Simulation summary

formula & symmetry & method & ⟨d⟩ from the Ag site to its 6 NNs [Å] \\
\hline
Ag₂In₃ & C2/m, No. 12 & PBEsol & 2.905 \\
AgGaCl₄ & C2/m, No. 12 & PBE+D3(BJ) & 2.742 \\
Li₃Co₂AgO₆ & C2/m, No. 12 & PBEsol & 2.282 \\
AgCrO₂ & P2/m, No. 10 & PBEsol & 2.632 \\